Simulation summary

Q: What does harmonic transition-state theory on RPBE//rev-vdW-DF2 give for the reaction HCOOH* → HCO* + OH* on Mo(321) precovered with 1.2 C6H6 per nm² (1.67 nm² cell)?
A: The log10 k<sub>fwd</sub> (s⁻¹) at 200 °C is 8.0, the log10 k<sub>fwd</sub> (s⁻¹) at 300 °C is 8.9, the log10 k<sub>fwd</sub> (s⁻¹) at 400 °C is 9.5 and the log10 of the reverse rate constant in s⁻¹ at 300 °C, per site at unit coverages is -4.6.

Q: What does harmonic transition-state theory on RPBE//rev-vdW-DF2 give for the reaction SiI2CH3* → CH3* + SiI2* on Sc/Si-terminated ScSi(010) (axes c < a < b) (remark: only an estimate, as no saddle converged; a reactant or product has no intact minimum; further bonds break past the saddle)?
A: The log10 k<sub>fwd</sub> (s⁻¹) at 200 °C is 7.1, the log10 k<sub>fwd</sub> (s⁻¹) at 300 °C is 8.1 and the log10 k<sub>fwd</sub> (s⁻¹) at 400 °C is 8.8.

Q: What does harmonic transition-state theory on optB88-vdW//rev-vdW-DF2 give for WOF<sub>4</sub>* → WOF<sub>3</sub>* + F* on the Si-terminated tetragonal WSi<sub>2</sub>(112) surface with 3.2 N(CH<sub>3</sub>)<sub>2</sub>/nm² preadsorbed (slab cell with a surface area of 1.24 nm²) (remark: the same calculation in rev-vdW-DF2 missed its lab check on clean surfaces' barriers; DFT didn't follow the whole path; may be too fast, as any rise to the separated fragments isn't counted)?
A: The log10 k<sub>fwd</sub> (s⁻¹) at 200 °C is 6.8, the log10 k<sub>fwd</sub> (s⁻¹) at 300 °C is 7.7 and the log10 k<sub>fwd</sub> (s⁻¹) at 400 °C is 8.3.

Q: What does harmonic transition-state theory on optB88-vdW//rev-vdW-DF2 give for *Ti(CH<sub>3</sub>)Cl<sub>3</sub> + *SiH<sub>3</sub> → *Ti(CH<sub>3</sub>)Cl<sub>2</sub> + *SiH<sub>3</sub>Cl on the mixed Si/Ti-terminated Ti<sub>5</sub>Si<sub>3</sub>(0001) surface (remark: the same calculation in rev-vdW-DF2 missed its lab check on barriers; the program warned about an electronic state; a lower minimum lies just before the saddle; no saddle was found on the path)?
A: The log10(k<sub>f</sub>/s⁻¹) at 200 °C, per site at unit coverages is 2.5, the log10(k<sub>f</sub>/s⁻¹) at 300 °C, per site at unit coverages is 4.6 and the log10(k<sub>f</sub>/s⁻¹) at 400 °C, per site at unit coverages is 6.1.

Task: estimate the harmonic transition-state theory on optB88-vdW//rev-vdW-DF2 result for the reaction CO* → C* + O* on Al/Co-terminated CoAl(110) precovered with 6.6 AlCl per nm² (slab cell with a surface area of 0.91 nm²) (remark: the same calculation in rev-vdW-DF2 missed its lab check on clean surfaces' barriers).
Answer: log10 k<sub>fwd</sub> (s⁻¹) at 200 °C -10.2, log10 k<sub>fwd</sub> (s⁻¹) at 300 °C -6.4, log10 k<sub>fwd</sub> (s⁻¹) at 400 °C -3.7 and log10 of the reverse rate constant in s⁻¹ at 300 °C, per site at unit coverages -1.0

Q: What does harmonic transition-state theory on r²SCAN+rVV10//rev-vdW-DF2 give for the elementary step *SiHCl<sub>3</sub> → *SiHCl<sub>2</sub> + *Cl on Si-terminated C54-TiSi<sub>2</sub>(111) in the presence of 8.8 preadsorbed CH<sub>3</sub> per nm² (slab cell with a surface area of 1.36 nm²) (remark: the same calculation in rev-vdW-DF2 missed its lab check on clean surfaces' barriers; the surface itself rearranges; the layer rearranges into a higher form than its reference, and a lower one may exist; may include a further rebuilding of the surface; a lower path may have been missed; may be too fast, as any rise to the separated fragments isn't counted)?
A: The log10 k<sub>fwd</sub> (s⁻¹) at 200 °C is -12.7, the log10 k<sub>fwd</sub> (s⁻¹) at 300 °C is -8.4, the log10 k<sub>fwd</sub> (s⁻¹) at 400 °C is -5.3 and the log10 of the reactive sticking coefficient at 300 °C, neglecting site blocking by the layer is -21.3.

Task: estimate the harmonic transition-state theory on rev-vdW-DF2 result for the reaction Ru(CH2CHCHCH2)(PhEt)* + O* → Ru(CH2CHCHCH2)* + cyclo[C(CH2CH3)(O)CHCHCHCHCH]* on Ru(0001) (PhEt: ethylbenzene) (remark: this method missed its lab check on barriers; a bond is so stretched that an adsorbate may be little more than its pieces; the saddle is only one stage's, and another may be higher; a lower path, on which other bonds change too, may exist; the barrier may be far too high, as the path may not begin at the reactant's lowest pose; the path may not begin at the reactant's pose; DFT didn't follow the whole path).
Answer: log10(k<sub>f</sub>/s⁻¹) at 200 °C, per site at unit coverages -9.3, log10(k<sub>f</sub>/s⁻¹) at 300 °C, per site at unit coverages -5.5 and log10(k<sub>f</sub>/s⁻¹) at 400 °C, per site at unit coverages -2.8

Q: What does harmonic transition-state theory on RPBE//rev-vdW-DF2 give for the reaction CH3CHI* → CH2CHI* + H* on Pt(111)?
A: The log10 k<sub>fwd</sub> (s⁻¹) at 200 °C is 2.5, the log10 k<sub>fwd</sub> (s⁻¹) at 300 °C is 4.3, the log10 k<sub>fwd</sub> (s⁻¹) at 400 °C is 5.5 and the log10 of the reverse rate constant in s⁻¹ at 300 °C, per site at unit coverages is 5.3.

Q: What does harmonic transition-state theory on RPBE//rev-vdW-DF2 give for the reaction Cu(hfac)2* + H* → Cu(hfac)* + Hhfac* on Al/Cu-terminated θ-CuAl2(101) (Hhfac: hexafluoroacetylacetone (enol), hfac: hexafluoroacetylacetonate) (remark: a bond is so stretched that an adsorbate may be little more than its pieces; the barrier may be far too high, as the path may not begin at the reactant's lowest pose; only an estimate, as no saddle converged)?
A: The log10(k<sub>f</sub>/s⁻¹) at 200 °C, per site at unit coverages is 0.8, the log10(k<sub>f</sub>/s⁻¹) at 300 °C, per site at unit coverages is 3.1 and the log10(k<sub>f</sub>/s⁻¹) at 400 °C, per site at unit coverages is 4.7.

Q: What does harmonic transition-state theory on optB88-vdW//rev-vdW-DF2 give for the reaction Rh(Me-amd)(CO)2* → Rh(Me-amd)(CO)* + CO* on Rh(111) precovered with 10.2 Si per nm² (1.57 nm² cell, Me-amd: N,N'-dimethylacetamidinate) (remark: the same calculation in rev-vdW-DF2 missed its lab check on clean surfaces' barriers; the surface itself rearranges; the barrier may be too high, as the path starts above the reactants' lowest state; may be too fast, as any rise to the separated fragments isn't counted)?
A: The log10 k<sub>fwd</sub> (s⁻¹) at 200 °C is 2.7, the log10 k<sub>fwd</sub> (s⁻¹) at 300 °C is 4.4 and the log10 k<sub>fwd</sub> (s⁻¹) at 400 °C is 5.7.

Q: What does harmonic transition-state theory on rev-vdW-DF2 give for *Ti(CH<sub>3</sub>)Cl<sub>3</sub> → *Ti(CH<sub>3</sub>)Cl<sub>2</sub> + *Cl on Al<sub>3</sub>Ti(110) (Al-terminated) (remark: this method missed its lab check on barriers)?
A: The log10 k<sub>fwd</sub> (s⁻¹) at 200 °C is 7.7, the log10 k<sub>fwd</sub> (s⁻¹) at 300 °C is 8.7, the log10 k<sub>fwd</sub> (s⁻¹) at 400 °C is 9.5, the log10 of the reverse rate constant in s⁻¹ at 300 °C, per site at unit coverages is 11.3 and the log10 of the reactive sticking probability at 300 °C is 0.0.

Task: estimate the harmonic transition-state theory on optB88-vdW//rev-vdW-DF2 result for the reaction Al(CH3CH(CH2)CH3)3Cl* + Cu* → Al(CH3CH(CH2)CH3)2Cl* + Cu(CH3CH(CH2)CH3)* on Al/Cu-terminated η2-CuAl(001) (axes b < c < a) (remark: the same calculation in rev-vdW-DF2 missed its lab check on barriers; only an estimate, as no saddle converged).
Answer: log10(k<sub>f</sub>/s⁻¹) at 200 °C, per site at unit coverages 5.7, log10(k<sub>f</sub>/s⁻¹) at 300 °C, per site at unit coverages 7.0, log10(k<sub>f</sub>/s⁻¹) at 400 °C, per site at unit coverages 8.0 and log10 of the reverse rate constant in s⁻¹ at 300 °C, per site at unit coverages -0.3